DFT results

ordered Mg0.25Cd0.25Zn0.5O (R3m), uniaxially strained by -1% along [0001] by r²SCAN → lattice constant a 3.301 Å, lattice constant c 32.61 Å, density 5.365 g/cm³, mean distance to the nearest neighbour 1.982 Å, shortest distance from Mg to its first shell of neighbours 1.954 Å, longest distance from Mg to its first shell of neighbours 1.992 Å
Al2Se3 (dialuminum triselenide) (Pna2_1), under 1.5 GPa by r²SCAN → lattice constant a 6.425 Å, lattice constant b 11.13 Å, lattice constant c 11.88 Å, density 4.551 g/cm³, mean distance to the nearest neighbour 2.407 Å, shortest distance from Se to its first shell of neighbours 2.343 Å; vs observed: Al2Se3 (α) at ambient pressure: density 3.91 g/cm³
Al3Ir (P6_3/mmc) by r²SCAN → lattice constant a 4.269 Å, lattice constant c 7.739 Å, density 7.427 g/cm³, mean distance to the nearest neighbour 2.509 Å; vs observed: c = 7.756 Å (Na3As type)
Ba4Zr3S10 (I4/mmm) by HSE → lattice constant a 5.010 Å, lattice constant c 35.60 Å, density 4.251 g/cm³, mean distance to the nearest neighbour 2.686 Å, shortest distance from S to its first shell of neighbours 2.484 Å, longest distance from S to its first shell of neighbours 2.590 Å
ordered Ta0.5Nb0.5Au4Ag (P4/mmm), uniaxially strained by -1.5% along [001] by r²SCAN → lattice constant a 2.936 Å, lattice constant c 24.28 Å, density 16.38 g/cm³, mean distance to the nearest neighbour 2.875 Å, shortest distance from Ta to its first shell of neighbours 2.858 Å, longest distance from Ta to its first shell of neighbours 2.936 Å
MoPd (Pmma) by r²SCAN → lattice constant a 4.460 Å, lattice constant b 2.719 Å, lattice constant c 4.956 Å, density 11.18 g/cm³, mean distance to the nearest neighbour 2.719 Å, shortest distance from Pd to another atom 2.719 Å
Au2CuAlTe4 (Aem2), at 0.5 GPa by r²SCAN → lattice constant a 8.629 Å, lattice constant b 8.600 Å, lattice constant c 12.23 Å, density 7.281 g/cm³, mean distance to the nearest neighbour 2.606 Å, shortest distance from Cu to its first shell of neighbours 2.546 Å
Cu2O4ScY (P-3m1), -1.2% (0001) biaxial strain by r²SCAN → lattice constant a 3.343 Å, lattice constant c 11.47 Å, density 4.861 g/cm³, mean distance to the nearest neighbour 1.916 Å, shortest distance from Y to its first shell of neighbours 2.231 Å, longest distance from Y to its first shell of neighbours 2.231 Å